[ωB97M-V/SMD//B3LYP-D4] the aqueous cleavage of the Si-C bond of SiF3-CF3 (a cluster model of a low-k film, as made or after a plasma) by HF2⁻, 3 further explicit waters, etchant at 1 mol/L, associative path (remark: this method missed its lab check): electronic energy of the first intermediate (adduct) relative to the separated reactants = -139.1 kJ mol⁻¹, electronic energy of the second transition state relative to the separated reactants (Si-F forms and 2 H transfers) = -128.6 kJ/mol, E_el(INT2, adduct) − E_el(separated reactants) = -181.4 kJ mol⁻¹, relative electronic energy of TS3 (Si-C bond breaking with 2 H transfers) vs. separated reactants = -61.9 kJ mol⁻¹, electronic energy change from the isolated reactants to the product complex = -283.5 kJ mol⁻¹
[rev-vdW-DF2] reaction AlH(CH3)2* → AlH(CH3)* + CH3* on Al-terminated γ-TiAl(110) precovered with 17.5 Al per nm², supercell area of 1.37 nm² (remark: this method puts whole depositions too far uphill; an adsorbed state may be short-lived): reaction energy with each species adsorbed separately = 0.09 eV
[PBE0-D4//rev-vdW-DF2] gaseous Ga2(C11H23NO3)2(Me)2 in the saturated vapor over solid Ga2(C11H23NO3)2(Me)2 (C11H23NO3 has SMILES COCCN(CC(C)(C)[O-])CC(C)(C)[O-]), P1̄ molecular crystal, 1 f.u. per primitive unit cell, hypothetical packing using the Al analogue as template (remark: the same calculation in rev-vdW-DF2 missed its lab check on differences between like compounds; melting and decomposition are ignored; this method overstates metal-organics' vapor pressures, on average over tenfold): mol. frac. at temp. where VP is 1 Torr = 0.98
[r2SCAN] amorphous indium zinc oxide with an atomic In:Zn ratio of 1:1, 11 O atoms (those within 4 Å of the defect) at an O vacancy (charge 0; the missing O was bonded to 3 In; nearest metals In at 2.0 Å, In at 2.3 Å, In at 2.6 Å, Zn at 3.2 Å and Zn at 3.3 Å) (remark: not checked against measurements; a learned potential made the glass; it may ionize in a larger cell): average O 1s XPS binding-energy shift (initial-state approximation, referenced to the same atoms without the defect) = 0.18 eV
[r2SCAN ΔSCF on HSE06 geometries] amorphous HfO2 on amorphous Al2O3, Hf atom (bonded to 7 O at 2.02 to 2.36 Å; 1.7 Å from the defect's centre; 0.6 Å into the amorphous HfO2 from the interface) at an O vacancy (charge +2; 0.5 Å into the amorphous HfO2 from the interface) in a stack (remark: atoms' shifts narrowly missed their lab check; one small model of the interface; includes a wider rearrangement of the stack; atoms move off their sites; the frozen core made Hf's shifts 21% too large in test molecules): defect-induced shift in the Hf 4f binding energy of the same atom = 0.14 eV
[r2SCAN] A-La₂O₃, Ge_La, total magnetic moment 0 μB for q = -1 and 1 μB for q = -2 (remark: one charge is never the lowest (negative U); one vibration describes it poorly; from an extrapolated curve; such barriers missed their lab check, and real ones can be far lower): classical electron capture barrier at charge -1 from the configuration coordinate diagram = 0.50 eV, E_b (Marcus), electron capture, q = -1 = 0.37 eV
[optB88-vdW//rev-vdW-DF2] SiH₂I₂(ad) → SiH₂I(ad) + I(ad) on Co/Si-terminated CoSi(100) precovered with CH₂CHCH₂ at 3.4 × 10¹⁴ cm⁻², supercell area of 1.17 nm² (remark: the same calculation in rev-vdW-DF2 missed its lab check on clean surfaces' barriers; the layer rearranges into a higher form than its reference, and a lower one may exist; it may split as it lands; the barrier may be too high, as the path starts above the reactants' lowest state): intrinsic activation energy of the surface step, from the adsorbed reactant = 0.67 eV
[HSE06 on r2SCAN geometries] Sb atom inserted into amorphous Si₃N₄, average of the lowest-energy sites of the cells (remark: not checked against measurements; a learned potential made the glass; the guest binds to a flaw of the glass in some cells; charge or spin leaves the guest in some cells): (0/-1) defect level above the top of the valence band = 2.37 eV
[r2SCAN+rVV10 with HSE06 band edges] alpha-Bi₂Te₃, Co_Bi, Δμ_i = 0 for all elements, relative to the elemental phases (remark: not checked against measurements): defect formation energy E^f for a mid-gap Fermi level = 1.38 eV, ground-state defect charge for E_F − E_V = E_g/2 = -1 e
[r2SCAN] Ga₂O₃ with an amorphous structure, O atom (bonded to 3 Ga at 1.86 to 1.90 Å) (the 4th highest in coupling of 4 such), no defects, quench #7 (remark: such values missed their lab check; a learned potential made the glass): oxygen-17 quadrupolar coupling C_Q = 5.36 MHz, asymmetry parameter η of the electric field gradient tensor = 0.40
[HSE06 on r2SCAN geometries] W-doped rutile GeO₂ (P42/mnm) with 4.17% of the Ge sites substituted (1.5×10²¹ cm⁻³), supercell with periodic neutral dopants, lattice constants from r2SCAN for the undoped host, mmm site, no spin-orbit (remark: not checked against measurements; another form is close in energy, and other methods may prefer it): percentage contribution of tungsten to the conduction band minimum (CBM) = 0.6 %, exchange splitting of the conduction band minimum (minority minus majority spin) = 0.020 eV
[r2SCAN with a full core hole] amorphous indium zinc oxide with an atomic In:Zn ratio of 2:1, O atom (neighbours Zn at 2.05 Å (which has 5 O), In at 2.13 Å (6 O), In at 2.15 Å (6 O), In at 2.17 Å (6 O)), no defects, quench #3, broadening = 1 eV, energy calibrated to expt. ZnO peak (remark: such values missed their lab check; a learned potential made the glass): O K-edge XANES onset energy at σ = 0.25 Mb = 531.68 eV, O K-edge absorption centroid position in the 528–548 eV window = 538.36 eV, oxygen K-edge absorption peak energy (1st of 2 peaks) = 533.1 eV, O K-edge NEXAFS peak energy (2nd peak out of 2) = 540.0 eV
[rev-vdW-DF2 on r2SCAN+rVV10 geometries] fluorosilicate glass (SiOF) with 7 atomic percent fluorine (model composition Si₃₆F₈O₆₈), reaction Si-O + H2S → Si-SH + H-O of one molecule with one Si-O bond, a single typical 1.61 Å bond between the attacked Si (bound to 4 O) and the leaving O (bound to 2 Si, bond angle 168°) (remark: the same calculation in r2SCAN+rVV10 missed its lab check on reaction energies; the glass is a bond-switching model): E(product) − E(empty glass) − E(free molecule) = 0.96 eV
[r2SCAN] PbSe (Fm-3m), cleavage on the (111) plane, with a stepped cut in a cell of 4.37 × 7.57 Å (remark: not checked against measurements; may depend on the slab's thickness): relaxed cleavage energy (sum over both faces, most stable structure found in r2SCAN) = 0.756 J m-2
[r2SCAN] polar orthorhombic (Pca21) HfO2 with Ba on 6.25% of the cation sites and W on 6.25% of the cation sites, stress-free, one quasi-random Hf28Ba2W2O64 cell, single domain, axis 1 the long one and 3 along the polarization as counted from fluorite (remark: not checked against measurements): elastic modulus C44 = 76 GPa, elastic modulus C55 = 55 GPa, elastic modulus C66 = 87 GPa
[r2SCAN-D4/SMD//B3LYP-D4 with 12 explicit outer waters] aqueous equilibrium [Au(H2O)2]⁺ + C10H12N2O8⁴⁻ ⇌ [Au(C10H13N2O8)(OH)]³⁻ + H2O, ligand, in any protonation state: ethylenediaminetetraacetate (remark: the same calculation in ωB97M-V/SMD missed its lab check; the method's mean absolute error on like measurements is 2.9 log units): log10 of the stability constant at 25 °C = 15.4
[optB88-vdW] HfS2 (P-3m1), 1T polytype, in shear on (0001) along [2-1-10], other stresses relaxed (remark: the same calculation in r2SCAN+rVV10 missed its lab check; the indices depend on the axes' setting, which may be turned 180° about c from the usual one): ideal shear strength (first maximum of the true stress) = 0.50 GPa
[r2SCAN on HSE06 geometries] ferroelectric orthorhombic HfO₂, Ti_Hf–F_O pair, charge 0, spin 1/2, on the O site with 3 Hf at a mean 2.10 Å, about C1 symmetry, nucleus: Hf with 7 O at 2.04 to 2.24 Å, 3.9 Å from the atom with the most spin (remark: the electron may be partly the host's own): spin-up minus spin-down electron count in the atom's Voronoi cell = 0.003 electrons
[RPBE-D3//r2SCAN+rVV10] SiMe3(NMe2) adsorbed on bare rutile GeO2(110), molecular adsorption, coverage 0.93 nm⁻² (remark: not checked against measurements; depends on the slab's thickness; at best metastable, as a reacted form is lower in r2SCAN+rVV10): adsorption energy E_ads (negative = exothermic) = -0.93 eV
[binary-encounter-Bethe (BEB) theory on G0W0 levels//ωB97X-D3(BJ)] gaseous NbH2, name: niobium dihydride (remark: not checked against measurements): σ_ion (total, electron impact, 8 eV) = 0.0341 Å², σ_ion (total, electron impact, 10 eV) = 0.675 Å², σ_ion (total, electron impact, 12 eV) = 1.73 Å², σ_ion (total, electron impact, 15 eV) = 3.30 Å², σ_ion (total, electron impact, 20 eV) = 5.14 Å², σ_ion (total, electron impact, 30 eV) = 6.94 Å²
[RPBE//rev-vdW-DF2] *TiI₄ + *SiI₃ → *TiI₃ + *SiI₄ on the mixed Si/Ti-terminated Ti₅Si₃(0001) surface (remark: this method puts whole depositions too far uphill; the program warned about an electronic state): reaction energy with each species adsorbed separately = 0.68 eV
[ωB97M-V//ωB97X-D3(BJ)] encounter complex for gas-phase conversion of GaH₂(C₂H₅) and BH₃ into GaH₃ and BH₂CH₂CH₃ by ligand exchange, singlet spin state (remark: not checked against measurements): ΔH(298 K) relative to separated reactants = -142.9 kJ mol⁻¹
[r2SCAN] Zr atom inserted into amorphous Ti₃₅Al₁₅N₅₀, optimized from starting points in the largest free-volume pockets, avg. over sites (remark: this method missed its lab check; a learned potential made the glass; the glass settled further at some sites; single hops understate the barrier to diffusion): activation energy of the lowest-barrier elementary jump = 2.00 eV
[r2SCAN] amorphous In-Ga-Zn-O (In:Ga:Zn = 2:1:3), In atom (bonded to 6 O; 2.87 Å from the defect) at an O vacancy holding two H (charge +2; as one H on metal and a hydroxyl; the missing O was bonded to 4 In; nearest metals In at 2.2 Å, In at 2.2 Å, In at 2.5 Å, Zn at 3.0 Å and In at 3.1 Å) (remark: such values missed their lab check, which had only other elements; a learned potential made the glass; includes a lasting rearrangement of the glass): quadrupole coupling constant C_Q of ¹¹⁵In = 225 MHz, asymmetry parameter η of the electric field gradient tensor = 0.04
[CCSD(T)//ωB97X-D3(BJ)] gas-phase dipolar dissociation e⁻ + ZrCl₄(NH₃) → ZrCl₄⁻ + NH₃⁺ + e⁻ (remark: not checked against measurements): 0 K thermochemical threshold energy = 9.51 eV
[rev-vdW-DF2] Co(CO)₃(NO) on Si-terminated CoSi₂(111) with 3.6 preadsorbed CO per nm², supercell area of 1.12 nm² (remark: this method missed its lab check on clean surfaces): E_ads (negative if bound) = -0.56 eV
[r2SCAN] interstitial-type H defect near the boundary of non-crystalline Y₂O₃ on non-crystalline SiO₂, z = 1.3 Å into a-SiO₂ (z = 0 at interface 1), nearest bonded atoms 1 O at q = +1 and 1 Si at q = -1 (remark: one site in one model; one charge is only metastable; the same calculation in HSE06 missed its lab check): thermodynamic transition level ε(+1/0) relative to the valence band maximum of amorphous Y₂O₃ = 4.65 eV
[HSE06] O vacancy with added H near the interface of SiO₂ on the polar faces of GaN, 1.4 Å inside the a-SiO₂ layer, measured from interface 2 with the N-face (0001̄) of GaN (remark: one site in one model; one charge is only metastable; the passivant doesn't stay bonded at the defect; its depth differs with its charge; this method missed its lab check): energy of the +1/-1 transition level relative to the valence-band edge of GaN = 3.66 eV
[rev-vdW-DF2] hydroxylated α-Al2O3(1-102), with 4.1 terminal OH and 4.1 bridging OH per nm², ordered monolayer of the aminosilane C10H17NSi (O-H* + R-SiMe2(NMe2) → O-SiMe2R* + HNMe2, R = phenyl), 2.05 molecules per nm², 1 per cell (remark: this kind of calculation missed its lab check; such tilts were far too large): inclination of the molecular tails to the surface normal = 74 deg
[RPBE] C dangling bond back-bonded to three Si atoms near the Al₂O₃/4H-SiC(0001) interface, 0.9 Å into the 4H-SiC from interface 2, the C face, (000-1), of 4H-SiC against Al2O3, total charge 0, reaction: C-H + H′2 → C-H′ + HH′ (remark: one path at one site in one model; the same calculation in HSE06 missed its lab check): forward energy barrier = 1.30 eV, reverse energy barrier = 1.30 eV, reaction energy = 0.00 eV
[LAK] N at the O site in amorphous HfO₂ and amorphous SiO₂ between TiN(001) electrodes with 1.7 additional O per nm², 5.0 Å from the electrode's outer plane at interface 1 (with the amorphous HfO2), in the amorphous HfO2, at a site bonded to 4 Hf, 8.6×10¹³ per cm² (remark: one site in one model): defect charge state in electronic equilibrium with the electrode = -1 e, defect-to-electrode electron transfer (Bader charge analysis) = -0.45, Bader partial charge of N = -1.82 e
[r2SCAN+rVV10] a shorted capacitor of polar (Pca21) Hf0.5Zr0.5O2 (111) between Ir(111) electrodes, 6 cation planes thick, ordered alloy, fcc Ir strained to fit the film, abrupt single-domain model, polarization counted from cubic fluorite, with 1/2 O added and 1/2 H added for each outermost cation at its top interface, polarized toward the top interface (remark: not checked against measurements): P_z(mid-film structure) − P_z(cubic fluorite) at zero field = 41.2 μC cm⁻², D-field in the middle of the film = 43.4 μC cm⁻², relative change in out-of-plane lattice spacing from bulk to film center at the same in-plane lattice = -0.3 %, bulk value of the average out-of-plane cation–anion polar shift = 0.17 angstrom